Calculated properties

HfGeO4 in P-4m2 | SCAN | formation energy -2.62 eV/atom
CuAgCl2 in P4/mmm, on the lattice of NaAgCl2 | PBE (remark: without LO-TO splitting) | highest zone-center phonon 148 cm-1
YSc2InN4 in R3m | PBE | elastic Debye temperature 614.6 K
WV3Se7Te in P3m1, on the lattice of WMo3Se7Te | LDA | magnetic moment 0.17 μB/atom
hcp Al | PBE | lowest optical phonon at the zone centre (negative if imaginary) 145.4 cm⁻¹
SnSi3 in P-4m2 | PBEsol (remark: doubtful: the gap is so narrow that the bands may be crossed or inverted) | calculated band gap 0.10 eV
Se in P3121, +1.2% biaxial strain in the (0001) plane | revPBE+D3(BJ) | energy relative to the unstrained cell 0.871 meV/atom | mean in-plane stress, positive in tension 0.484 GPa
CdHg4S4Te in R3m | Stillinger-Weber (force field) (remark: without LO-TO splitting) | highest zone-center phonon 361 cm-1